double perovskite Ca2FeReO6(0 1 0) slab, t_film = 11.1 Å
functional: LDA
remark: doubtful
largest spin moment on one atom: 3.385 μB

Sr2CuP2O8 (space group C2/m)
functional: LMBJ
remark: not the ground state
largest spin moment on one atom: 0.820 μB

rhombohedral LAO, W_Al, sublattice concentration 1/8
functional: MS-PBEl
remark: doubtful: differences from other cells or methods may come from unequal k-meshes, smearings or other settings
largest spin moment on one atom: 1.944 μB

trirutile magnesium tantalate, Mn_Mg, sublattice concentration 1/4
functional: PBEsol
remark: doubtful: differences from other cells or methods may come from unequal k-meshes, smearings or other settings
largest spin moment on one atom: 4.107 μB

Fe4Co(0 1 0) slab (space group Fmmm), t_film = 7.9 Å
functional: PBEsol
largest spin moment on one atom: 2.708 μB

K2IrCl2Br4(1 1 0) slab (space group C2/m), t_film = 11.5 Å
functional: MGGAC
largest spin moment on one atom: 0.709 μB

Rb4HCl2Br (space group P2/m), neutral Rb vacancy (next to 2 Br, 3 Cl and 1 H), 32-atom cell
functional: TASK
remark: doubtful: differences from other cells or methods may come from unequal k-meshes, smearings or other settings
largest spin moment on one atom: 0.137 μB

cubic hafnium pyrovanadate (space group Pa-3), C_O (next to 2 V), sublattice concentration 1/28
functional: PBEsol
remark: doubtful: two programs disagree under PBEsol
largest spin moment on one atom: 0.884 μB